DFT results

| Crystal | Symmetry | Functional | Result |
|---|---|---|---|
| monoclinic ZnPSeS2 | #12 | r2SCAN+rVV10 | centroid of the occupied S 3p PDOS (E_VBM = 0) -2.99 eV |
| RbBa2IO6 | R-3 | r2SCAN | electron eff. mass (ab plane) 0.61 m_e; conduction-band effective mass along c 0.65 m_e |